surface reaction MoO2(C2H5)F* + H* ⟶ MoO2F* + C2H6* on the Mo(110) slab
functional: r²SCAN+rVV10//rev-vdW-DF2
remark: this method puts whole depositions too far uphill
reaction energy (each species adsorbed separately): 0.36 eV

Ru(0001) (clean surface), reaction Ru(tmm)(CO)3 → Ru(tmm)(CO)3* (between the inhibitors; Ru(tmm)(CO)3 = tricarbonyl(trimethylenemethane)ruthenium) at a full inhibitor layer of 1,2,4-triazole (bound by triazole → C2H3N3*; 3.8 per nm²), less one molecule per cell,, 1.57 nm² cell
functional: optB88-vdW//r²SCAN+rVV10
remark: not checked against measurements; the inhibitors move aside, over an unknown barrier
reaction energy (from the separated reactants to the adsorbed products): -2.07 eV